Computed values

## RhCuAl4 [P3m1]
r2SCAN+D3(BJ) results
ρ × λ parallel to the c axis: 9.643 10⁻¹⁶ Ω m²

## tetragonal BaMg₂Ge₂ [I4/mmm]
r2SCAN results
ρ × λ parallel to the c axis: 63.55 10⁻¹⁶ Ω m²

## Ba4ZnIn [P4/mmm], on the lattice of Sr4ZnIn
r2SCAN results
ρ × λ parallel to the c axis: 88.31 10⁻¹⁶ Ω m²

## tetragonal Y₂RuZn₂ [I4/mmm], lattice fixed to that of Sc₂RuZn₂
PBEsol results
ρ × λ parallel to the c axis: 9.820 10⁻¹⁶ Ω m²